Simulation summary

When Fe2Ir2Rh2Pt3 in #8 is calculated with LDA (remark: not the ground state; doubtful: it includes the strain energy of another functional's geometry), the ΔH_mix relative to Fe2Ir4Pt3 (C2/m) and Fe2Rh4Pt3 (C2/m) is -5.255 meV per atom.